Simulation summary

When RbGaTe2 in P6_3/mmc, hexagonal is calculated with PBEsol, the B0 is 32 GPa.